Calculated properties

* InGaZnO4 with an amorphous structure, O atom (bonded to 1 Ga and 2 Zn; 3.41 Å from the defect) at an O vacancy (charge 0; the missing O was bonded to 3 In and 1 Zn; nearest metals Zn at 1.6 Å, In at 2.0 Å, In at 2.3 Å, In at 2.5 Å and Zn at 3.0 Å): r²SCAN (remark: such values missed their lab check; a learned potential made the glass) ¹⁷O C_Q 3.58 MHz, EFG tensor asymmetry 0.15